Relaxed structures from a DFT study of the reaction Si-H* + Sn(iPr)(NMe2)3 → Si-Sn(iPr)(NMe2)2* + HNMe2 (ligand exchange on a hydrogen-ended surface) on Si(100)-(2×1), with one H on each dimer atom

They can include metastable forms, forms that only their symmetry keeps from distorting, and reference structures, such as a clean host or a free molecule. Many lattices were held, and may come from another functional. Learned potentials proposed many of the starting structures, and made any amorphous part.

A slab (9 C, 49 H, 3 N, 56 Si and 1 Sn atoms), relaxed in r2SCAN+rVV10 with the first 32 atoms held:
118
Lattice="10.8715 0 0 0 10.8715 0 0 0 30" pbc="T T F"
H 0.806 0.806 6.005
H 6.239 0.804 6
H 1.912 1.912 6.005
H 7.35 1.914 6
H 3.524 3.524 6.005
H 8.957 3.522 6
H 4.63 4.63 6.005
H 10.068 4.632 6
H 0.804 6.239 6
H 6.242 6.242 6.005
H 7.348 7.348 6.005
H 1.914 7.35 6
H 3.522 8.957 6
H 8.959 8.959 6.005
H 4.632 10.068 6
H 10.066 10.066 6.005
Si 0 0 6.928
Si 5.436 0 6.928
Si 2.718 2.718 6.928
Si 8.154 2.718 6.928
Si 0 5.436 6.928
Si 5.436 5.436 6.928
Si 2.718 8.154 6.928
Si 8.154 8.154 6.928
Si 4.077 1.359 8.287
Si 9.513 1.359 8.287
Si 1.359 4.077 8.287
Si 6.795 4.077 8.287
Si 4.077 6.795 8.287
Si 9.513 6.795 8.287
Si 1.359 9.513 8.287
Si 6.795 9.513 8.287
Si 8.13 0.023 9.644
Si 5.459 2.693 9.642
Si 10.85 2.74 9.642
Si 8.178 5.41 9.639
Si 2.694 5.459 9.643
Si 0.021 8.132 9.642
Si 5.413 8.178 9.641
Si 2.743 10.849 9.64
Si 1.363 1.358 10.914
Si 4.075 4.073 10.914
Si 6.797 6.792 10.908
Si 9.512 9.513 10.918
Si 6.794 1.359 11.084
Si 9.51 4.073 11.081
Si 1.357 6.797 11.081
Si 4.078 9.516 11.081
Si 0.002 0.004 12.229
Si 2.719 2.716 12.234
Si 5.436 5.434 12.219
Si 8.149 8.151 12.226
Si 5.434 0.002 12.487
Si 8.153 2.716 12.486
Si 10.867 5.434 12.477
Si 2.716 8.161 12.477
Si 9.589 1.28 13.725
Si 4 1.438 13.735
Si 1.43 4.001 13.717
Si 6.713 4.154 13.718
Si 4.15 6.719 13.702
Si 9.433 6.868 13.716
Si 6.873 9.437 13.719
Si 1.284 9.595 13.722
Si 0.502 2.216 14.943
Si 4.917 3.244 14.937
Si 3.217 4.941 14.925
Si 7.641 5.943 14.932
Si 5.935 7.643 14.922
Si 10.364 8.658 14.927
Si 8.664 10.357 14.935
Si 2.206 0.511 14.951
H 2.585 0.133 16.345
H 0.124 2.612 16.332
H 5.276 2.91 16.344
H 2.85 5.326 16.322
H 8.011 5.56 16.328
H 5.532 8.003 16.311
H 10.745 8.271 16.317
H 8.296 10.701 16.343
H 6.018 0.397 16.401
H 7.743 2.166 17.142
C 5.888 0.185 17.482
H 7.822 8.204 17.482
H 5.621 9.998 17.57
H 9.991 0.596 17.693
H 5.021 0.78 17.815
H 0.29 10.175 18.043
N 7.077 0.483 18.234
C 7.473 1.867 18.175
H 6.653 6.209 18.403
H 9.209 6.302 18.359
C 10.631 0.174 18.474
H 6.663 2.543 18.498
H 10.052 7.841 18.578
C 7.865 7.991 18.56
H 0.527 0.927 18.712
H 8.342 2.047 18.814
H 5.704 7.655 18.76
C 9.172 7.267 18.88
C 6.656 7.155 18.96
Sn 7.971 9.979 19.446
N 9.858 10.727 19.655
H 6.688 6.902 20.025
H 9.258 7.063 19.952
H 0.385 9.287 20.401
C 10.687 10.181 20.713
H 0.55 0.059 21.045
H 5.749 8.681 21.147
H 5.166 10.355 21.275
N 7.294 10.097 21.38
C 5.935 9.644 21.628
H 10.076 9.903 21.577
H 6.802 1.289 21.697
H 8.529 0.88 21.797
C 7.523 0.514 22.016
H 5.775 9.511 22.707
H 7.427 0.413 23.107

A slab (9 C, 49 H, 3 N, 56 Si and 1 Sn atoms), relaxed in r2SCAN+rVV10 with the first 32 atoms held:
118
Lattice="10.8715 0 0 0 10.8715 0 0 0 30" pbc="T T F"
H 0.806 0.806 6.005
H 6.239 0.804 6
H 1.912 1.912 6.005
H 7.35 1.914 6
H 3.524 3.524 6.005
H 8.957 3.522 6
H 4.63 4.63 6.005
H 10.068 4.632 6
H 0.804 6.239 6
H 6.242 6.242 6.005
H 7.348 7.348 6.005
H 1.914 7.35 6
H 3.522 8.957 6
H 8.959 8.959 6.005
H 4.632 10.068 6
H 10.066 10.066 6.005
Si 0 0 6.928
Si 5.436 0 6.928
Si 2.718 2.718 6.928
Si 8.154 2.718 6.928
Si 0 5.436 6.928
Si 5.436 5.436 6.928
Si 2.718 8.154 6.928
Si 8.154 8.154 6.928
Si 4.077 1.359 8.287
Si 9.513 1.359 8.287
Si 1.359 4.077 8.287
Si 6.795 4.077 8.287
Si 4.077 6.795 8.287
Si 9.513 6.795 8.287
Si 1.359 9.513 8.287
Si 6.795 9.513 8.287
Si 8.13 0.023 9.643
Si 5.46 2.693 9.641
Si 10.85 2.741 9.643
Si 8.178 5.408 9.641
Si 2.693 5.461 9.642
Si 0.02 8.134 9.641
Si 5.411 8.177 9.642
Si 2.744 10.848 9.642
Si 1.361 1.356 10.915
Si 4.074 4.074 10.911
Si 6.798 6.795 10.908
Si 9.513 9.514 10.919
Si 6.794 1.359 11.084
Si 9.51 4.071 11.086
Si 1.356 6.799 11.08
Si 4.08 9.516 11.087
Si 10.865 0.011 12.231
Si 2.717 2.717 12.23
Si 5.433 5.438 12.217
Si 8.144 8.158 12.227
Si 8.165 2.699 12.491
Si 10.865 5.443 12.478
Si 2.708 8.165 12.481
Si 5.451 10.861 12.493
Si 9.554 1.224 13.744
Si 4.001 1.43 13.722
Si 1.424 4.001 13.714
Si 6.72 4.152 13.704
Si 4.15 6.727 13.705
Si 9.44 6.891 13.716
Si 6.934 9.473 13.736
Si 1.262 9.592 13.724
Si 2.196 0.516 14.932
Si 0.478 2.211 14.917
Si 4.915 3.247 14.913
Si 3.213 4.944 14.921
Si 7.641 5.95 14.908
Si 5.949 7.668 14.896
Si 10.303 8.72 14.93
Si 8.596 10.426 15.128
H 2.58 0.147 16.335
H 0.123 2.603 16.321
H 5.279 2.91 16.328
H 2.848 5.315 16.325
H 8.006 5.558 16.31
H 5.561 8.01 16.306
H 10.759 8.263 16.286
H 7.817 0.157 17.043
H 5.483 0.82 17.163
H 8.071 7.995 17.412
H 10.37 0.229 17.534
H 7.283 2.436 17.547
H 5.772 9.978 17.513
C 5.923 0.124 17.882
N 7.371 0.382 18.014
H 0.692 9.946 18.149
C 7.672 1.788 18.339
H 9.414 6.076 18.285
H 8.753 1.918 18.417
H 6.852 6.062 18.377
C 0.098 10.837 18.413
H 10.302 7.585 18.488
C 8.12 7.786 18.489
H 0.803 0.79 18.592
H 5.951 7.537 18.71
C 9.411 7.039 18.811
H 5.43 0.245 18.851
C 6.885 7.012 18.925
H 7.206 2.06 19.288
Sn 8.303 9.781 19.336
N 10.127 10.638 19.584
H 9.501 6.832 19.883
H 6.915 6.774 19.993
H 0.627 9.303 20.543
C 0.03 10.21 20.738
H 0.732 0.133 21.029
H 5.972 8.635 20.974
N 7.434 10.143 21.125
H 8.631 0.969 21.449
H 5.332 10.221 21.439
C 6.19 9.536 21.549
H 10.249 10.011 21.594
H 6.898 1.233 21.747
C 7.721 0.502 21.834
H 6.238 9.25 22.611
H 7.866 0.308 22.908

A slab (9 C, 49 H, 3 N, 56 Si and 1 Sn atoms), relaxed in r2SCAN+rVV10 with the first 32 atoms held:
118
Lattice="10.8715 0 0 0 10.8715 0 0 0 30" pbc="T T F"
H 0.806 0.806 6.005
H 6.239 0.804 6
H 1.912 1.912 6.005
H 7.35 1.914 6
H 3.524 3.524 6.005
H 8.957 3.522 6
H 4.63 4.63 6.005
H 10.068 4.632 6
H 0.804 6.239 6
H 6.242 6.242 6.005
H 7.348 7.348 6.005
H 1.914 7.35 6
H 3.522 8.957 6
H 8.959 8.959 6.005
H 4.632 10.068 6
H 10.066 10.066 6.005
Si 0 0 6.928
Si 5.436 0 6.928
Si 2.718 2.718 6.928
Si 8.154 2.718 6.928
Si 0 5.436 6.928
Si 5.436 5.436 6.928
Si 2.718 8.154 6.928
Si 8.154 8.154 6.928
Si 4.077 1.359 8.287
Si 9.513 1.359 8.287
Si 1.359 4.077 8.287
Si 6.795 4.077 8.287
Si 4.077 6.795 8.287
Si 9.513 6.795 8.287
Si 1.359 9.513 8.287
Si 6.795 9.513 8.287
Si 8.134 0.019 9.643
Si 5.468 2.687 9.64
Si 10.849 2.738 9.64
Si 8.178 5.407 9.647
Si 2.689 5.464 9.634
Si 0.018 8.139 9.642
Si 5.413 8.181 9.638
Si 2.739 10.85 9.652
Si 1.339 1.351 10.926
Si 4.075 4.076 10.887
Si 6.802 6.81 10.909
Si 9.514 9.518 10.928
Si 6.803 1.349 11.088
Si 9.51 4.055 11.087
Si 1.356 6.804 11.072
Si 4.091 9.517 11.087
Si 2.722 2.718 12.199
Si 5.425 5.447 12.188
Si 8.155 8.164 12.243
Si 10.841 0.012 12.272
Si 8.171 2.676 12.507
Si 10.864 5.439 12.456
Si 2.713 8.169 12.47
Si 5.467 10.857 12.504
Si 4.004 1.436 13.692
Si 1.433 4.008 13.67
Si 6.713 4.154 13.652
Si 4.148 6.727 13.688
Si 9.441 6.864 13.711
Si 1.283 9.599 13.723
Si 9.549 1.223 13.84
Si 6.93 9.449 13.78
Si 2.219 0.533 14.924
Si 0.516 2.246 14.918
Si 4.909 3.266 14.856
Si 3.204 4.948 14.895
Si 7.637 5.912 14.893
Si 5.94 7.636 14.906
Si 10.379 8.643 14.932
Si 8.648 10.309 15.208
H 2.637 0.177 16.313
H 0.211 2.71 16.304
H 5.299 2.947 16.254
H 2.84 5.303 16.301
H 8.01 5.44 16.259
H 5.531 8.019 16.293
H 10.861 8.178 16.263
H 6.698 1.094 16.55
H 10.633 0.441 16.883
H 8.294 7.579 16.918
H 8.612 2.275 17.251
H 7.161 3.276 17.535
N 6.851 1.169 17.556
H 0.842 10.169 17.702
C 7.68 2.351 17.818
C 0.154 0.149 17.861
H 4.961 0.346 17.958
H 5.002 2.125 18.008
C 8.232 7.756 17.998
H 6.132 7.133 18.148
Sn 8.152 9.995 18.088
H 0.765 0.99 18.23
C 5.559 1.213 18.247
H 10.404 7.946 18.29
H 7.322 5.869 18.455
H 9.762 6.308 18.456
C 7.106 6.938 18.6
C 9.552 7.369 18.653
N 9.954 10.71 18.769
H 7.922 2.386 18.881
H 5.734 1.174 19.319
H 5.634 8.88 19.485
H 7.031 7.107 19.677
H 9.497 7.495 19.739
H 0.374 9.455 19.898
N 7.235 10.165 19.956
C 10.486 10.244 20.036
C 5.976 9.538 20.285
H 5.172 10.276 20.463
H 0.104 0.198 20.578
H 8.455 0.877 20.601
H 9.699 9.839 20.674
C 7.558 0.334 20.903
H 6.741 1.07 21.033
H 6.049 8.934 21.206
H 7.746 10.785 21.907

A slab (9 C, 49 H, 3 N, 56 Si and 1 Sn atoms), relaxed in r2SCAN+rVV10 with the first 32 atoms held:
118
Lattice="10.8715 0 0 0 10.8715 0 0 0 30" pbc="T T F"
H 0.806 0.806 6.005
H 6.239 0.804 6
H 1.912 1.912 6.005
H 7.35 1.914 6
H 3.524 3.524 6.005
H 8.957 3.522 6
H 4.63 4.63 6.005
H 10.068 4.632 6
H 0.804 6.239 6
H 6.242 6.242 6.005
H 7.348 7.348 6.005
H 1.914 7.35 6
H 3.522 8.957 6
H 8.959 8.959 6.005
H 4.632 10.068 6
H 10.066 10.066 6.005
Si 0 0 6.928
Si 5.436 0 6.928
Si 2.718 2.718 6.928
Si 8.154 2.718 6.928
Si 0 5.436 6.928
Si 5.436 5.436 6.928
Si 2.718 8.154 6.928
Si 8.154 8.154 6.928
Si 4.077 1.359 8.287
Si 9.513 1.359 8.287
Si 1.359 4.077 8.287
Si 6.795 4.077 8.287
Si 4.077 6.795 8.287
Si 9.513 6.795 8.287
Si 1.359 9.513 8.287
Si 6.795 9.513 8.287
Si 8.13 0.023 9.643
Si 5.46 2.694 9.643
Si 10.848 2.741 9.641
Si 8.177 5.411 9.641
Si 2.695 5.458 9.642
Si 0.022 8.131 9.642
Si 5.413 8.178 9.64
Si 2.742 10.849 9.641
Si 1.361 1.361 10.912
Si 4.077 4.076 10.916
Si 6.794 6.794 10.911
Si 9.512 9.512 10.917
Si 6.796 1.359 11.085
Si 9.509 4.072 11.081
Si 1.359 6.795 11.081
Si 4.081 9.515 11.081
Si 0.002 0.004 12.225
Si 2.719 2.717 12.23
Si 5.439 5.435 12.228
Si 8.15 8.152 12.228
Si 5.438 0.002 12.487
Si 8.153 2.716 12.491
Si 10.869 5.43 12.476
Si 2.722 8.156 12.476
Si 9.595 1.28 13.726
Si 4.001 1.438 13.727
Si 1.431 3.998 13.717
Si 6.715 4.155 13.728
Si 4.155 6.72 13.714
Si 9.432 6.863 13.712
Si 6.874 9.435 13.726
Si 1.29 9.594 13.71
Si 2.214 0.506 14.943
Si 0.509 2.212 14.946
Si 4.917 3.238 14.941
Si 3.216 4.938 14.93
Si 7.645 5.943 14.945
Si 5.941 7.646 14.939
Si 10.375 8.65 14.911
Si 8.676 10.353 14.934
H 2.603 0.116 16.331
H 0.126 2.601 16.336
H 5.272 2.888 16.344
H 2.837 5.318 16.324
H 8.027 5.562 16.338
H 5.549 8.029 16.328
H 10.768 8.261 16.296
H 8.33 10.697 16.346
H 5.99 0.263 16.672
H 7.753 2.052 16.911
H 8.213 8.279 17.375
H 10.691 10.586 17.369
C 5.922 0.287 17.78
H 5.117 0.999 18.027
C 7.635 1.966 18.01
H 5.594 10.167 18.109
H 0.905 0.868 18.15
H 6.93 2.756 18.315
C 0.314 10.825 18.318
N 7.161 0.664 18.408
H 9.514 6.379 18.37
H 8.607 2.174 18.467
H 10.451 7.874 18.497
C 8.276 8.155 18.465
H 1.034 10.013 18.532
H 6.96 6.435 18.566
H 6.102 7.972 18.712
C 9.536 7.377 18.829
C 7.025 7.45 18.98
Sn 8.381 10.174 19.306
N 10.22 0.159 19.368
H 9.609 7.231 19.912
H 7.047 7.355 20.071
H 0.499 1.499 20.506
C 10.827 0.548 20.622
H 5.995 0.29 20.891
H 0.683 10.675 20.992
N 7.817 10.201 21.269
H 10.061 0.687 21.388
H 5.808 9.547 21.622
C 6.433 10.459 21.606
H 9.485 9.081 21.888
H 7.933 8.275 22.207
C 8.441 9.256 22.17
H 6.363 0.042 22.606
H 8.444 9.65 23.198

A slab (9 C, 49 H, 3 N, 56 Si and 1 Sn atoms), relaxed in r2SCAN+rVV10 with the first 32 atoms held:
118
Lattice="10.8715 0 0 0 10.8715 0 0 0 30" pbc="T T F"
H 0.806 0.806 6.005
H 6.239 0.804 6
H 1.912 1.912 6.005
H 7.35 1.914 6
H 3.524 3.524 6.005
H 8.957 3.522 6
H 4.63 4.63 6.005
H 10.068 4.632 6
H 0.804 6.239 6
H 6.242 6.242 6.005
H 7.348 7.348 6.005
H 1.914 7.35 6
H 3.522 8.957 6
H 8.959 8.959 6.005
H 4.632 10.068 6
H 10.066 10.066 6.005
Si 0 0 6.928
Si 5.436 0 6.928
Si 2.718 2.718 6.928
Si 8.154 2.718 6.928
Si 0 5.436 6.928
Si 5.436 5.436 6.928
Si 2.718 8.154 6.928
Si 8.154 8.154 6.928
Si 4.077 1.359 8.287
Si 9.513 1.359 8.287
Si 1.359 4.077 8.287
Si 6.795 4.077 8.287
Si 4.077 6.795 8.287
Si 9.513 6.795 8.287
Si 1.359 9.513 8.287
Si 6.795 9.513 8.287
Si 8.13 0.024 9.644
Si 5.46 2.694 9.642
Si 10.848 2.74 9.641
Si 8.177 5.412 9.641
Si 2.695 5.458 9.643
Si 0.022 8.132 9.642
Si 5.412 8.179 9.641
Si 2.742 10.849 9.642
Si 1.36 1.36 10.914
Si 4.076 4.073 10.915
Si 6.794 6.796 10.91
Si 9.511 9.513 10.917
Si 6.793 1.359 11.087
Si 9.508 4.072 11.081
Si 1.358 6.797 11.08
Si 4.081 9.517 11.082
Si 0 0.003 12.228
Si 2.719 2.714 12.232
Si 5.437 5.435 12.223
Si 8.148 8.153 12.228
Si 5.437 0.003 12.493
Si 8.151 2.715 12.49
Si 10.867 5.432 12.473
Si 2.72 8.16 12.475
Si 9.591 1.279 13.728
Si 3.998 1.437 13.737
Si 1.43 4.002 13.712
Si 6.712 4.155 13.723
Si 4.153 6.723 13.707
Si 9.431 6.863 13.71
Si 6.878 9.438 13.73
Si 1.288 9.594 13.716
Si 0.505 2.219 14.941
Si 4.911 3.247 14.938
Si 3.212 4.945 14.924
Si 7.644 5.942 14.94
Si 5.939 7.644 14.932
Si 10.374 8.645 14.915
Si 8.678 10.352 14.945
Si 2.204 0.509 14.952
H 2.576 0.124 16.347
H 0.122 2.622 16.327
H 5.261 2.913 16.345
H 2.836 5.328 16.317
H 8.021 5.562 16.335
H 5.54 8.014 16.321
H 10.761 8.237 16.297
H 8.33 10.692 16.359
H 5.92 0.263 16.458
H 7.648 2.042 16.928
H 7.997 8.196 17.425
C 5.767 0.225 17.558
H 4.933 0.912 17.779
H 10.65 9.982 17.781
H 5.432 10.083 17.803
H 0.084 0.848 17.955
C 7.448 1.895 18.009
N 6.952 0.573 18.293
H 6.727 2.674 18.307
H 8.384 2.079 18.545
H 9.265 6.302 18.483
C 8.028 8.079 18.517
C 0.034 10.762 18.505
H 6.714 6.355 18.582
H 10.203 7.798 18.6
H 5.847 7.889 18.709
C 9.281 7.309 18.922
H 1.051 10.549 18.872
C 6.765 7.37 18.999
Sn 8.069 10.099 19.341
N 9.959 10.788 19.595
H 9.335 7.188 20.009
H 10.299 1.957 20.112
H 6.761 7.275 20.09
H 5.51 0.201 20.619
C 10.249 0.951 20.565
H 0.351 0.766 21.044
N 7.327 10.236 21.239
H 9.482 0.967 21.344
H 5.326 9.493 21.427
C 5.904 10.436 21.417
H 8.975 9.259 22.097
H 7.441 8.38 22.31
C 7.9 9.386 22.261
H 5.708 0.07 22.374
H 7.77 9.842 23.255

A slab (9 C, 49 H, 3 N, 56 Si and 1 Sn atoms), relaxed in r2SCAN+rVV10 with the first 32 atoms held:
118
Lattice="10.8715 0 0 0 10.8715 0 0 0 30" pbc="T T F"
H 0.806 0.806 6.005
H 6.239 0.804 6
H 1.912 1.912 6.005
H 7.35 1.914 6
H 3.524 3.524 6.005
H 8.957 3.522 6
H 4.63 4.63 6.005
H 10.068 4.632 6
H 0.804 6.239 6
H 6.242 6.242 6.005
H 7.348 7.348 6.005
H 1.914 7.35 6
H 3.522 8.957 6
H 8.959 8.959 6.005
H 4.632 10.068 6
H 10.066 10.066 6.005
Si 0 0 6.928
Si 5.436 0 6.928
Si 2.718 2.718 6.928
Si 8.154 2.718 6.928
Si 0 5.436 6.928
Si 5.436 5.436 6.928
Si 2.718 8.154 6.928
Si 8.154 8.154 6.928
Si 4.077 1.359 8.287
Si 9.513 1.359 8.287
Si 1.359 4.077 8.287
Si 6.795 4.077 8.287
Si 4.077 6.795 8.287
Si 9.513 6.795 8.287
Si 1.359 9.513 8.287
Si 6.795 9.513 8.287
Si 8.131 0.026 9.642
Si 5.46 2.696 9.642
Si 10.846 2.741 9.642
Si 8.177 5.411 9.642
Si 2.696 5.459 9.642
Si 0.023 8.131 9.641
Si 5.413 8.175 9.642
Si 2.741 10.849 9.641
Si 1.357 1.359 10.913
Si 4.079 4.077 10.917
Si 6.794 6.791 10.915
Si 9.514 9.516 10.914
Si 6.799 1.365 11.084
Si 9.508 4.073 11.084
Si 1.357 6.793 11.08
Si 4.077 9.513 11.079
Si 0.003 0.001 12.233
Si 2.713 2.72 12.224
Si 5.442 5.43 12.237
Si 8.152 8.156 12.22
Si 5.438 0.005 12.474
Si 8.154 2.72 12.499
Si 10.867 5.431 12.478
Si 2.717 8.154 12.476
Si 9.595 1.281 13.732
Si 3.999 1.437 13.708
Si 1.428 3.995 13.72
Si 4.15 6.72 13.713
Si 9.433 6.873 13.707
Si 6.874 9.443 13.71
Si 1.286 9.585 13.721
Si 6.719 4.156 13.75
Si 2.224 0.5 14.934
Si 0.521 2.199 14.947
Si 4.904 3.229 14.937
Si 3.212 4.937 14.931
Si 7.642 5.972 14.942
Si 5.933 7.662 14.924
Si 10.369 8.649 14.931
Si 8.673 10.35 14.93
H 2.626 0.129 16.324
H 0.167 2.565 16.347
H 5.224 2.842 16.342
H 2.834 5.312 16.327
H 8.027 5.657 16.348
H 5.549 8.042 16.316
H 10.743 8.245 16.316
H 8.3 10.702 16.326
H 8.684 3.226 16.363
H 7.46 1.993 16.705
C 8.075 2.771 17.167
H 6.326 0.061 17.497
H 7.395 3.566 17.526
H 0.834 9.793 17.874
H 0.281 0.591 18.099
N 8.91 2.231 18.206
H 10.376 3.741 18.174
H 10.177 7.933 18.537
H 6.618 8.69 18.51
C 0.281 10.464 18.549
C 6.339 10.856 18.592
H 4.943 9.206 18.721
N 9.793 9.992 18.721
H 4.348 0.803 18.834
H 5.617 2.033 18.892
C 9.685 3.252 18.879
C 5.981 9.432 18.999
Sn 8.375 0.519 19.173
C 5.37 1.006 19.181
H 9.05 4.049 19.307
C 9.74 8.647 19.253
H 8.707 8.337 19.438
H 0.853 10.512 19.495
H 10.271 2.821 19.694
H 6.062 9.291 20.083
H 10.297 8.528 20.2
H 5.356 0.96 20.275
H 7.535 2.774 20.973
N 8.691 1.03 21.129
H 9.823 10.203 21.599
C 7.891 2.071 21.733
C 9.193 0.076 22.091
H 7.009 1.688 22.277
H 8.489 2.647 22.457
H 8.396 10.412 22.638
H 9.812 0.585 22.847

A slab (9 C, 49 H, 3 N, 56 Si and 1 Sn atoms), relaxed in r2SCAN+rVV10 with the first 32 atoms held:
118
Lattice="10.8715 0 0 0 10.8715 0 0 0 30" pbc="T T F"
H 0.806 0.806 6.006
H 6.239 0.804 6
H 1.912 1.912 6.006
H 7.35 1.914 6
H 3.524 3.524 6.006
H 8.957 3.522 6
H 4.63 4.63 6.006
H 10.068 4.632 6
H 0.804 6.239 6
H 6.242 6.242 6.006
H 7.348 7.348 6.006
H 1.914 7.35 6
H 3.522 8.957 6
H 8.959 8.959 6.006
H 4.632 10.068 6
H 10.066 10.066 6.006
Si 0 0 6.928
Si 5.436 0 6.928
Si 2.718 2.718 6.928
Si 8.154 2.718 6.928
Si 0 5.436 6.928
Si 5.436 5.436 6.928
Si 2.718 8.154 6.928
Si 8.154 8.154 6.928
Si 4.077 1.359 8.287
Si 9.513 1.359 8.287
Si 1.359 4.077 8.287
Si 6.795 4.077 8.287
Si 4.077 6.795 8.287
Si 9.513 6.795 8.287
Si 1.359 9.513 8.287
Si 6.795 9.513 8.287
Si 8.13 0.026 9.642
Si 5.459 2.696 9.643
Si 10.846 2.742 9.642
Si 8.177 5.412 9.643
Si 2.696 5.459 9.642
Si 0.023 8.13 9.642
Si 5.414 8.175 9.642
Si 2.742 10.849 9.641
Si 1.358 1.36 10.911
Si 4.079 4.079 10.917
Si 6.795 6.792 10.918
Si 9.511 9.513 10.912
Si 6.799 1.366 11.083
Si 9.509 4.075 11.085
Si 1.358 6.793 11.081
Si 4.079 9.513 11.079
Si 10.87 0.002 12.223
Si 2.712 2.723 12.224
Si 5.442 5.43 12.238
Si 8.151 8.157 12.227
Si 5.44 0.004 12.474
Si 8.154 2.721 12.497
Si 10.868 5.434 12.483
Si 2.719 8.151 12.476
Si 9.594 1.278 13.723
Si 4.002 1.441 13.702
Si 1.43 3.998 13.725
Si 6.721 4.157 13.75
Si 4.152 6.718 13.716
Si 9.433 6.874 13.717
Si 6.873 9.444 13.719
Si 1.283 9.587 13.708
Si 2.225 0.499 14.916
Si 0.515 2.199 14.942
Si 4.913 3.224 14.94
Si 3.219 4.933 14.937
Si 7.642 5.968 14.949
Si 5.933 7.66 14.931
Si 10.368 8.662 14.928
Si 8.667 10.363 14.939
H 2.639 0.095 16.292
H 0.133 2.554 16.34
H 5.241 2.827 16.34
H 8.494 3.041 16.323
H 2.844 5.309 16.333
H 5.541 8.037 16.323
H 10.755 8.279 16.321
H 8.3 10.734 16.339
H 8.025 5.641 16.352
H 7.5 1.829 17.168
C 8.022 2.781 17.294
H 0.439 0.129 17.417
H 7.266 3.56 17.488
H 10.233 4.304 17.764
H 7.242 8.889 17.94
H 8.991 8.983 18.153
H 2.623 0.925 18.435
H 1.408 2.209 18.377
N 8.968 2.704 18.372
C 0.587 0.181 18.505
H 1.94 9.372 18.542
C 9.648 3.951 18.633
C 8.035 9.238 18.621
H 5.834 10.779 18.673
C 1.645 1.237 18.821
H 0.257 8.903 18.798
N 7.927 10.665 18.824
H 8.926 4.75 18.875
C 0.997 9.676 19.016
Sn 9.558 0.958 19.222
C 6.644 0.189 19.366
H 6.601 1.274 19.499
H 10.327 3.848 19.484
H 7.943 8.651 19.552
H 1.75 1.384 19.901
H 1.168 9.679 20.096
H 6.418 10.589 20.338
H 8.228 3.01 20.976
N 9.793 1.625 21.144
H 0.404 0.226 21.655
C 8.729 2.408 21.739
C 10.463 0.791 22.119
H 7.965 1.791 22.245
H 9.14 3.096 22.494
H 9.791 0.067 22.616
H 0.035 1.411 22.913

A slab (7 C, 42 H, 2 N, 56 Si and 1 Sn atoms), relaxed in r2SCAN+rVV10 with the first 32 atoms held:
108
Lattice="10.8715 0 0 0 10.8715 0 0 0 30" pbc="T T F"
H 0.806 0.806 6.005
H 6.239 0.804 6
H 1.912 1.912 6.005
H 7.35 1.914 6
H 3.524 3.524 6.005
H 8.957 3.522 6
H 4.63 4.63 6.005
H 10.068 4.632 6
H 0.804 6.239 6
H 6.242 6.242 6.005
H 7.348 7.348 6.005
H 1.914 7.35 6
H 3.522 8.957 6
H 8.959 8.959 6.005
H 4.632 10.068 6
H 10.066 10.066 6.005
Si 0 0 6.928
Si 5.436 0 6.928
Si 2.718 2.718 6.928
Si 8.154 2.718 6.928
Si 0 5.436 6.928
Si 5.436 5.436 6.928
Si 2.718 8.154 6.928
Si 8.154 8.154 6.928
Si 4.077 1.359 8.287
Si 9.513 1.359 8.287
Si 1.359 4.077 8.287
Si 6.795 4.077 8.287
Si 4.077 6.795 8.287
Si 9.513 6.795 8.287
Si 1.359 9.513 8.287
Si 6.795 9.513 8.287
Si 8.13 0.025 9.642
Si 5.461 2.694 9.642
Si 10.848 2.739 9.641
Si 8.177 5.41 9.643
Si 2.695 5.459 9.641
Si 0.02 8.133 9.643
Si 5.412 8.177 9.64
Si 2.742 10.848 9.642
Si 1.359 1.359 10.914
Si 4.077 4.075 10.913
Si 6.793 6.794 10.912
Si 9.51 9.517 10.917
Si 6.798 1.362 11.086
Si 9.51 4.07 11.083
Si 1.357 6.794 11.078
Si 4.081 9.513 11.081
Si 10.869 0.006 12.232
Si 2.717 2.719 12.227
Si 5.438 5.433 12.226
Si 8.145 8.159 12.225
Si 5.44 0.003 12.484
Si 8.156 2.715 12.498
Si 10.869 5.43 12.474
Si 2.717 8.155 12.474
Si 9.596 1.279 13.741
Si 4 1.436 13.718
Si 1.431 3.998 13.717
Si 6.715 4.157 13.731
Si 4.148 6.718 13.708
Si 9.429 6.867 13.7
Si 6.876 9.444 13.728
Si 1.285 9.59 13.712
Si 2.214 0.504 14.933
Si 4.913 3.233 14.934
Si 3.215 4.936 14.93
Si 7.64 5.961 14.931
Si 5.933 7.649 14.922
Si 10.362 8.651 14.907
Si 0.52 2.209 14.95
Si 8.664 10.361 14.969
H 8.062 2.525 16.089
H 2.591 0.129 16.326
H 5.269 2.864 16.334
H 2.842 5.315 16.326
H 8.011 5.637 16.339
H 5.55 8 16.323
H 10.742 8.239 16.288
H 0.186 2.575 16.355
H 5.234 10.5 16.663
H 9.077 3.654 17.005
C 8.303 2.873 17.102
H 7.399 3.37 17.5
Sn 8.319 10.71 17.531
C 5.266 10.743 17.731
H 5.31 0.962 17.819
H 0.845 9.639 17.847
N 8.767 1.79 17.924
H 0.32 0.435 18.179
H 4.31 10.422 18.166
H 6.375 8.995 18.329
C 6.435 10.083 18.448
H 10.141 7.765 18.455
C 0.272 10.276 18.544
N 9.767 9.858 18.697
C 9.646 8.484 19.131
H 9.94 2.938 19.239
H 8.594 8.192 19.214
C 9.11 2.213 19.264
H 0.794 10.239 19.514
H 8.268 2.706 19.782
H 9.427 1.358 19.866
C 6.471 10.448 19.927
H 6.57 0.659 20.063
H 10.103 8.354 20.125
H 5.537 10.145 20.419
H 7.301 9.972 20.456
